Computed values

Within r2SCAN meta-GGA, a Ga atom (bonded to 4 O; 3.37 Å from the defect) at an O vacancy holding one H (charge -1; as H on metal; the missing O was bonded to 2 In and 2 Zn; nearest metals Zn at 2.1 Å, In at 2.2 Å, In at 2.3 Å, Zn at 2.3 Å and Ga at 3.4 Å) in InGaZnO₄ (amorphous, low density, 5.24 g/cm³) (remark: not checked against measurements; a learned potential made the glass; it may ionize in a larger cell; metals trap two of the electrons, and in HSE06 such forms are almost never as stable as charge +1; without the cell's charged background, about 0.2 eV higher per unit of positive charge; with the core hole its sign may differ) is found to have a Ga 1s XPS binding energy shift (initial-state approximation) referenced to the mean of all Ga sites in the defect-free film of 0.23 eV and a defect-induced initial-state shift in the Ga 1s binding energy of the same atom of -0.13 eV.
A Ga atom (neighbours O at 1.84, 1.86 and 1.94 Å; H at 1.58 Å; nearest metal Zn at 2.85 Å; 1.58 Å from the defect) at an O vacancy holding two H (charge 0; as two H on metals; the missing O was bonded to 1 In, 1 Ga and 1 Zn; nearest metals Zn at 1.5 Å, Ga at 2.0 Å, In at 2.2 Å, Ga at 2.8 Å and Zn at 3.7 Å) in amorphous phase of In-Ga-Zn-O with 2:1:1 cation stoichiometry was studied in r2SCAN meta-GGA (remark: not checked against measurements; a learned potential made the glass; with the core hole its sign may differ), where its Ga 1s XPS binding energy shift (initial-state approximation) referenced to the mean of all Ga sites in the defect-free film equals 0.17 eV and its defect-induced initial-state shift in the Ga 1s binding energy of the same atom equals 0.01 eV.
Within r2SCAN meta-GGA, a Ga atom (bonded to 5 O; 3.05 Å from the defect) at an O vacancy (charge 0; the missing O was bonded to 2 Ga; nearest metals Ga at 1.3 Å, Ga at 1.6 Å, Ga at 3.0 Å, Ga at 3.5 Å and Ga at 3.7 Å) in Ga₂O₃ in the amorphous phase (remark: not checked against measurements; a learned potential made the glass; includes a lasting rearrangement of the glass; with the core hole its sign may differ) is found to have a Ga 1s XPS binding energy shift (initial-state approximation) referenced to the mean of all Ga sites in the defect-free film of -0.06 eV and a defect-induced initial-state shift in the Ga 1s binding energy of the same atom of -0.14 eV.
A Ga atom (bonded to 4 O; 3.46 Å from the defect) at interstitial H (charge +1; as a hydroxyl; nearest metals Zn at 2.4 Å, In at 2.4 Å, Zn at 2.6 Å, Ga at 2.7 Å and Zn at 2.9 Å) in amorphous phase of In-Ga-Zn-O with 2:2:1 cation stoichiometry was studied in r2SCAN meta-GGA (remark: not checked against measurements; a learned potential made the glass; without the cell's charged background, about 0.2 eV higher per unit of positive charge; with the core hole its sign may differ), where its Ga 1s XPS binding energy shift (initial-state approximation) referenced to the mean of all Ga sites in the defect-free film equals 0.52 eV and its defect-induced initial-state shift in the Ga 1s binding energy of the same atom equals 0.15 eV.
A Ga atom (bonded to 5 O; 2.66 Å from the defect) at interstitial H (charge -1; as a hydroxyl; nearest metals Ga at 2.5 Å, In at 2.6 Å, Ga at 2.7 Å, In at 2.7 Å and In at 3.5 Å) in amorphous In-Ga-O with In:Ga = 1:2 was studied in r2SCAN meta-GGA (remark: not checked against measurements; a learned potential made the glass; metals trap two of the electrons, and in HSE06 such forms are almost never as stable as charge +1; includes a lasting rearrangement of the glass; without the cell's charged background, about 0.2 eV higher per unit of positive charge; with the core hole its sign may differ), where its Ga 1s XPS binding energy shift (initial-state approximation) referenced to the mean of all Ga sites in the defect-free film equals -0.39 eV and its defect-induced initial-state shift in the Ga 1s binding energy of the same atom equals -0.54 eV.